DFT results

Crystal, Theory, Remark, Energy change on dissociation at 0 K [eV]
removal of one neutral oxygen atom from gaseous IrOBr⁻ to leave IrBr⁻, ωB97M-V//ωB97X-D3(BJ), not checked against measurements; a ground state's spin is unsure, 5.71